Computed values

Calculations on a copper interstitial complexed with a barium-for-hafnium substitution (Cu_i–Ba_Hf) in monoclinic HfO2 (charge +1, spin 1, about C1 symmetry, nucleus: Hf with 7 O at 2.03 to 2.37 Å, 3.35 Å from the atom with the most spin) with r²SCAN on HSE06 geometries (remark: hardly checked against measurements for such a metal; the isotropic part lacks core polarization) yield a ¹⁷⁷Hf isotropic hyperfine parameter a_iso of -11.2 MHz and a ¹⁷⁷Hf dipolar HFC A_dip (A∥ = A_iso + 2A_dip) of 0.27 MHz.
Calculations on a hydrogen interstitial complexed with an aluminum-for-silicon substitution (H_i–Al_Si) in hafnon (HfSiO4) (charge -1, spin 1/2, about C1 symmetry, nucleus: Hf with 8 O at 2.11 to 2.27 Å, 4.17 Å from the atom with the most spin) with HSE06 (remark: this charge is never the stable one; the isotropic part lacks core polarization) yield a ¹⁷⁷Hf isotropic hyperfine parameter a_iso of 11.6 MHz and a ¹⁷⁷Hf dipolar HFC A_dip (A∥ = A_iso + 2A_dip) of 0.86 MHz.
Calculations on a sulfur-for-oxygen substitution (S_O) in ordered Hf0.5Zr0.5O2 [Pc] (polar orthorhombic phase, Hf and Zr in alternate (001) planes, charge +3, spin 1/2, on the O site with 2 Hf and 1 Zr at a mean 2.11 Å, about C1 symmetry, nucleus: Hf with 7 O at 2.06 to 2.35 Å and 1 S at 2.97 Å, 2.97 Å from the atom with the most spin) with r²SCAN on HSE06 geometries (remark: this charge is never the stable one; the isotropic part lacks core polarization) yield a ¹⁷⁷Hf isotropic hyperfine parameter a_iso of 9.22 MHz and a ¹⁷⁷Hf dipolar HFC A_dip (A∥ = A_iso + 2A_dip) of 1.22 MHz.
With PBEsol on HSE06 geometries, we obtain for a hafnium-for-zirconium substitution complexed with a germanium-for-zirconium substitution (Hf_Zr–Ge_Zr) in monoclinic ZrO2 [P21/c] (charge +1, spin 1/2, about C1 symmetry, nucleus: Hf with 7 O at 2.02 to 2.26 Å, part of the defect, 2.13 Å from the atom with the most spin) (remark: the isotropic part lacks core polarization) a ¹⁷⁷Hf isotropic hyperfine parameter a_iso of -15.8 MHz and a ¹⁷⁷Hf dipolar HFC A_dip (A∥ = A_iso + 2A_dip) of -0.61 MHz.